First-principles data

With r2SCAN, we obtain for ordered Ba0.5Ca0.5CO3 (space group P2_1/m, No. 11) an E_f of -2.4 eV atom⁻¹. With r2SCAN, we obtain for Cs3B6H12S4Br (space group P6_3mc, No. 186) an E_f of -0.6 eV atom⁻¹. Calculations on YbRh2Ge2 (space group I4/mmm, No. 139) with r2SCAN yield an E_f of -0.9 eV atom⁻¹. With r2SCAN, we obtain for YbMgNiH4 (space group P2_13, No. 198) an E_f of -0.5 eV atom⁻¹. With r²SCAN+rVV10, we obtain for PaCl4 (protactinium tetrachloride) (space group I4_1/amd, No. 141) an E_f of -2.3 eV atom⁻¹. In experiments on PaCl4 (I41/amd), the formation enthalpy is -1043.1 kJ/mol (298 K). With r²SCAN+U, we obtain for cubic perovskite lanthanum titanium trioxide an E_f of -3.5 eV atom⁻¹. Calculations on K2Na4Be2O5 (space group P4_2/mnm, No. 136) with r2SCAN yield an E_f of -1.9 eV atom⁻¹. With r2SCAN, we obtain for La6Ni6P17 (space group I-43m, No. 217) an E_f of -1.0 eV atom⁻¹. With r2SCAN, we obtain for Ti3WN4 (space group Pm-3m, No. 221) an E_f of -1.4 eV atom⁻¹. Calculations on Sr2SeO5 (space group I4mm) with r2SCAN yield an E_f of -2.1 eV atom⁻¹. With r2SCAN, we obtain for MgZn2BeO4 (space group I-42m) an E_f of -2.2 eV atom⁻¹. Calculations on NaCl-type terbium monosulfide with r2SCAN yield an E_f of -2.3 eV atom⁻¹.